Compound & Space group & System & Theory & Remark & e²qQ/h (⁹¹Zr) [MHz] & Site spin magnetisation (Voronoi-cell integration) [electrons] \\
\hline
monoclinic ZrO₂ & P2₁/c, No. 14 & Mg-F pair (Mg_{Zr}–F_{O}), charge 0, spin 1/2, on the O site with 3 Zr at a mean 2.09 Å, about C1 symmetry, nucleus: Zr with 7 O at 2.03 to 2.26 Å, 2.2 Å from the atom with the most spin & PBEsol on HSE06 geometries & this charge is never the stable one & 11.0 & -0.013 \\
ordered Hf₀.₅Zr₀.₅O₂ & Pc, No. 7 & Y-Ga pair (Y_{Hf}–Ga_{Hf}), polar orthorhombic phase, Hf and Zr in alternate (001) planes, charge -1, spin 1/2, about C1 symmetry, nucleus: Zr with 7 O at 2.02 to 2.27 Å, 2.27 Å from the atom with the most spin & PBEsol on HSE06 geometries & a lower, rearranged state exists & -32.2 & -0.007 \\